Calculated properties

crystal	case	functional	remark	(+1/0) charge transition level above the VBM of 4H-SiC [eV]	(0/-1) charge transition level above the VBM of 4H-SiC [eV]
C on Si's site with added H near the interface of SiO2 on the polar faces of 4H-SiC	6.4 Å into the 4H-SiC from interface 2, the C face, (000-1), of 4H-SiC against SiO2	hybrid DFT (HSE06)	one site in one model; the passivant doesn't stay bonded at the defect; this method missed its lab check	1.51	2.65